{"formula": "H-terminated Si(110) (apart from the reaction site)", "case": "band of the antisymmetric deformation of SnH3 bonded to Si (2 modes per cell) at the reacting site after the step SnH4(g) → SnH3* + H* (at two bonded surface atoms (bare Si and bare Si)), cell area 1.3 nm²", "xc": "GGA-PBEsol", "remark": "the product may have lower forms", "intensity-weighted ⟨ν̃_harm⟩ [1/cm]": 683}
{"formula": "SiO₂(101) (α-cristobalite, 4.9 single silanols/nm²)", "case": "band of the Si-O stretch of OH bonded to Si (the lower in wavenumber of 2 such; one mode per cell) at the reacting site after the step Zn-O-H* + HfCl4 → Zn-O-HfCl3* + HCl (earlier: ZnMe2 binds at O-H and loses Me as CH4, then H2O replaces the grafted group's Me with OH, releasing CH4), cell area 1.6 nm²", "xc": "GGA-PBEsol", "remark": "such values missed their lab check in r2SCAN+rVV10; the product may have lower forms", "harmonic normal-mode frequency [1/cm]": 851}
{"formula": "(0001) surface of β-Si₃N₄ bearing 6.0 NH₂ and 6.0 NH per square nanometer", "case": "band of the antisymmetric Hf-N stretch of NH2 bonded to Hf (mixed with the rock of NH2 bonded to Hf; the lower in wavenumber of 2 such; one mode per cell) at the reacting site after the step N-H* + N-Hf(NH2)3* → (N)2Hf(NH2)2* + NH3 (earlier: HfCl4 binds at N-H and loses Cl as HCl, then NH3 replaces the grafted group's Cl with NH2, releasing HCl (three times)), cell area 1.5 nm²", "xc": "r2SCAN+rVV10", "remark": "such values missed their lab check in r2SCAN+rVV10; the product may have lower forms", "harmonic normal-mode frequency [1/cm]": 500}
{"formula": "indium phosphide", "case": "native P interstitial, charge -1, C2 symmetry, local vibrational mode: the highest of 4 found about its light atoms, mainly a stretch of P-P", "xc": "r²SCAN", "remark": "may depend on the cell's size and k-points", "mode frequency (harmonic) [1/cm]": 486}
{"formula": "pristine Rh(111)", "case": "band of the bend of CH bonded to two C and Rh (mixed with the C-C stretch of CH bonded to two C and Rh; the 3rd highest in wavenumber of 6 such; 2 modes per cell) at the reacting site before the step C5H5* + H* → CpH (earlier: CpH dissociates at a bond to H), cell area 1.0 nm²", "xc": "rev-vdW-DF2", "remark": "such values missed their lab check in r2SCAN+rVV10", "intensity-weighted ⟨ν̃_harm⟩ [1/cm]": 1028}
{"formula": "a-InGaZnO₄ (6.9 OH/nm²)", "case": "band of the antisymmetric deformation of CH3 bonded to Al (4 modes per cell) at the reacting site after the step O-H* + AlMe3 → O-AlMe2* + CH4, cell area 1.2 nm²", "xc": "r2SCAN+rVV10", "remark": "such values missed their lab check in r2SCAN+rVV10; one small patch, and a learned potential made the glass; the product may have lower forms", "intensity-weighted ⟨ν̃_harm⟩ [1/cm]": 1454, "harmonic vibrational frequency upon H-to-D isotopic substitution [1/cm]": 1050}
{"formula": "hydroxylated m-HfO₂(001) surface at a bridging OH coverage of 7.6 nm⁻²", "case": "band of the antisymmetric Hf-O stretch of OH bonded to three Hf (mixed with the antisymmetric Hf-O stretch of OH bonded to two Hf; one mode per cell) at the reacting site after the step O-H* + HfCl4 → O-HfCl3* + HCl, cell area 1.1 nm²", "xc": "rev-vdW-DF2", "remark": "such values missed their lab check in r2SCAN+rVV10; the product may have lower forms; less sure, as it couples to atoms that were held", "harmonic normal-mode frequency [1/cm]": 406}
{"formula": "germanium", "case": "pair made of a substitutional Ga impurity and interstitial H, at the measured lattice, charge 0, Cs but nearly C3v symmetry, local vibrational mode: the highest of 3, mainly a stretch of Ge-H", "xc": "r²SCAN", "remark": "rough, as the stretch pulls hard on its neighbours", "mode frequency (harmonic) [1/cm]": 2137, "harmonic vibrational frequency (64-site supercell, single k-point) [1/cm]": 2069, "harmonic vibrational frequency of the deuterated defect (H → D) [1/cm]": 1517}
{"formula": "H-covered In0.5Ga0.5P(001)-2×2", "case": "band of the P-P stretch of PH2 bonded to P (one mode per cell) at the reacting site after the step PH3(g) + H* → PH2* + H2(g) (at a surface P atom; with one H on each dimer), 1.3 nm² cell", "xc": "r2SCAN+rVV10", "remark": "the product may have lower forms", "harmonic normal-mode frequency [1/cm]": 468, "harmonic vibrational frequency upon H-to-D isotopic substitution [1/cm]": 467}
{"formula": "bare Mo(110)", "case": "band of the Mo-C stretch of CH3 bonded to In and Mo (one mode per cell) at the reacting site after the step InMe3 → InMe2* + Me*, 1.1 nm² cell", "xc": "GGA-PBEsol", "remark": "such values missed their lab check in r2SCAN+rVV10; the product may have lower forms", "harmonic normal-mode frequency [1/cm]": 406}
{"formula": "OH-terminated α-Al₂O₃(0001) with 15.3 bridging OH nm⁻²", "case": "band of the Al-O stretch of OH bonded to two Al and Hf (mixed with the Al-O stretch of OH bonded to two Al; one mode per cell) at the reacting site after the step O-H* + O-Hf(OH)3* → (O)2Hf(OH)2* + H2O (earlier: HfCl4 binds at O-H and loses Cl as HCl, then H2O replaces the grafted group's Cl with OH, releasing HCl (three times)), cell area 1.4 nm²", "xc": "GGA-PBEsol", "remark": "such values missed their lab check in r2SCAN+rVV10; the product may have lower forms; less sure, as it couples to atoms that were held", "harmonic normal-mode frequency [1/cm]": 642}
{"formula": "gallium nitride", "case": "pair made of an In-on-Ga substitution and interstitial F, charge -1, Cs symmetry, local vibrational mode: the highest of 7 found about its light atoms, mostly of atoms other than the defect's F", "xc": "RPBE at r2SCAN's lattice", "remark": "further local modes may be missing", "mode frequency (harmonic) [1/cm]": 818}
{"formula": "hexagonal lanthanum oxide", "sg": "P-3m1", "case": "C-on-La substitution, charge +1, at a 4-fold site of O, 4-fold site of O and a 4-fold site of O, C1 symmetry, local vibrational mode: the highest of 6", "xc": "r²SCAN", "remark": "its lab check passed, but had no case like this; the structure may be metastable in r2SCAN", "mode frequency (harmonic) [1/cm]": 1349, "harmonic LVM frequency (defect carbon as ¹³C instead of ¹²C) [1/cm]": 1309}
{"formula": "Si₀.₅Ge₀.₅(100) with OH at each dimer's Si site and H at its Ge site, arranged on alternate sides of the dimer row", "case": "band of the symmetric Hf-N stretch of N bonded to two C and Hf (mixed with the rock of CH3 bonded to N; symmetric N-C stretch of CH3 bonded to N; one mode per cell) at the reacting site after the step O-H* + Hf(NMe2)4 → O-Hf(NMe2)3* + HNMe2, cell area 1.2 nm²", "xc": "r2SCAN+rVV10", "remark": "one random arrangement of the alloy; the product may have lower forms", "harmonic normal-mode frequency [1/cm]": 535, "harmonic vibrational frequency upon H-to-D isotopic substitution [1/cm]": 476}
{"formula": "2H-molybdenum disulfide", "sg": "P6₃/mmc", "case": "pair made of a vacant S site and interstitial H, 2H polytype, at the measured lattice, charge +1, C3v symmetry, local vibrational mode: the highest of 2", "xc": "r²SCAN", "mode frequency (harmonic) [1/cm]": 1056, "harmonic vibrational frequency of the deuterated defect (H → D) [1/cm]": 750}
{"formula": "O/Ru(0001) at θ = 1/4 ML, hcp hollow sites, (2×2)", "case": "gain peak (mostly the symmetric C-H stretch of CH3 bonded to C) in the infrared difference spectrum (after less before, reacting groups only, field normal to the surface, 20 cm-1 line width) of the step Pt(MeCp)Me3 → Pt(MeCp)Me2* + Me*, cell area 1.0 nm²", "xc": "r2SCAN+rVV10", "remark": "such values missed their lab check in r2SCAN+rVV10; the product may have lower forms", "harmonic normal-mode frequency [1/cm]": 3017}
{"formula": "beta-Ga2O3", "sg": "C2/m", "case": "C on O's site next to Zn on Ga's site, charge 0, at a 3-fold site of O and a 4-fold site of Ga, C1 symmetry, local vibrational mode: the only one, mainly a stretch of O-C", "xc": "PBEsol at r2SCAN's lattice", "remark": "its lab check passed, but had no case like this; may lie within the host's longitudinal optical band", "mode frequency (harmonic) [1/cm]": 862}
{"formula": "cuprite (cuprous oxide)", "case": "pair made of a N-on-O substitution and interstitial H, charge 0, Cs symmetry, local vibrational mode: the highest of 5, mainly a stretch of N-H", "xc": "RPBE at r2SCAN's lattice", "remark": "the structure may be metastable in r2SCAN", "mode frequency (harmonic) [1/cm]": 3048}